MACE-MPA-0 (machine-learned potential) run on monoclinic YGaSc4N6 (P2/c, monoclinic), m/n superlattice, m = 2, n = 2 finished: compression modulus = 175 GPa
EAM (force field) run on orthorhombic TiAlW4 (Cmme, orthorhombic), m/n superlattice, m = 2, n = 2 finished: compression modulus = 176 GPa
DFT (PBE) run on Al2SbAs (P-4m2), 1 + 1 superlattice finished: compression modulus = 57 GPa
RPBE run on hexagonal BaAuBi (P6_3/mmc, hexagonal) finished: compression modulus = 37 GPa
Stillinger-Weber (force field) run on trigonal Hg4Se2TeS (P3m1, trigonal), m/n superlattice, m = 1, n = 1 finished: compression modulus = 51 GPa
MACE-MPA-0 (machine-learned potential) run on orthorhombic BaNi2AsP (Cmme, orthorhombic), m/n superlattice, m = 2, n = 2 finished: compression modulus = 65 GPa
MACE-MPA-0 (machine-learned potential) run on tetragonal Li2BiSbS4 (P4/mmm, tetragonal), m/n superlattice, m = 1, n = 1 finished: compression modulus = 61 GPa
PET-OMAD-S (machine-learned potential) run on monoclinic TaAsP (P2/c, monoclinic), m/n superlattice, m = 2, n = 2 finished: compression modulus = 148 GPa